First-principles data

At the PBEsol level, a neutral missing hafnium atom in orthorhombic HfIr<sub>2</sub>Mn (Pmmm, no. 47) (32-atom supercell) shows an electronic DOS in a window of about ±0.4 eV centered on the Fermi energy of 0.606 states/eV per atom, a net spin magnetic moment per cell of 0.001 μ_B and a maximum site-projected spin moment of 3.424 μ_B.
According to r²SCAN, a neutral missing carbon atom (site 2 of 4) in monoclinic ordered W<sub>1.5</sub>Mo<sub>0.5</sub>C (P2/m, no. 10) (36-atom host supercell, chemical potentials taken from the elemental phases) has an E<sub>form</sub> of 0.71 eV.
At the HSE06 level, cubic Co<sub>4</sub>CuSe<sub>8</sub>(0 0 1) (F-43m, no. 216) (d<sub>slab</sub> = 9.8 Å) shows a calculated band gap E<sub>g</sub> of 0.00 eV.
According to DD-r²SCANH, a neutral missing sulfur atom (site 7 of 7) in monoclinic Mg<sub>3</sub>S<sub>7</sub>Zn<sub>4</sub> (Cm, no. 8) (42-atom supercell) has a calculated largest energy gap near the Fermi level of 3.574 eV and a calculated E<sub>gap</sub> (HOMO-LUMO) of 3.574 eV.
At the r²SCAN+rVV10 level, a neutral O vacancy (5-fold site) in C2BiO3 (C2/m) (36-atom cell, from the pure elements) (remark: doubtful: it includes the strain energy of another functional's geometry) shows an E<sub>form</sub> of 3.94 eV.
According to SevenNet-l3i5 (machine-learned potential), Sc substituting for Nb (site 2 of 2) in NbSe2 (P63/mmc) (1 in 12) (remark: doubtful: it includes the strain energy of another functional's geometry) has a ΔE<sub>sub</sub> of -1.12 eV.
At the HSE06+D3(BJ) level, NbMoSe4 (Pmma) shows a calculated band gap E<sub>g</sub> of 0.00 eV.
According to HSE06, cubic CuTe<sub>8</sub>Ti<sub>4</sub> (F-43m, no. 216) has an electronic DOS in a window of about ±0.4 eV centered on the Fermi energy of 0.475 states/eV per atom.
At the WC level, orthorhombic Co<sub>2</sub>LaY(0 1 0) (Amm2, no. 38) (d<sub>slab</sub> = 10.0 Å) shows a vacuum work function of 2.54 eV.
According to PBEsol, orthorhombic ordered Zr<sub>0.5</sub>Ti<sub>0.5</sub>MoSi<sub>2</sub> (Pmm2, no. 25) has an electronic DOS in a window of about ±0.4 eV centered on the Fermi energy of 0.628 states/eV per atom.
At the PBEsol level, a neutral Al vacancy (14-fold site) in Fe2PtAl3 (P4/mmm) (24-atom cell) (remark: doubtful) shows a net spin magnetic moment per cell of 5.873 μ_B.
According to vdW-DF2, a neutral missing iodine atom in orthorhombic ClI<sub>2</sub>Ti (Cmcm, no. 63) (32-atom host supercell, chemical potentials taken from the elemental phases) (remark: doubtful: it includes the strain energy of another functional's geometry) has an E<sub>form</sub> of 1.77 eV.